First-principles data

Zr3GaN (Pm-3m), (110) face | r2SCAN | workfunction 2.97 eV
MgAs2Br2 (R-3m), (0001) surface | r²SCAN+rVV10 | surface energy 0.11 J m-2